Simulation summary

Compound, Symmetry, Case, Method, Volume per atom [Å3/atom]
ordered In₀.₆Al₀.₄P₀.₈Sb₀.₂, Imm2, -0.8% uniaxial strain parallel to [100], r2SCAN, 25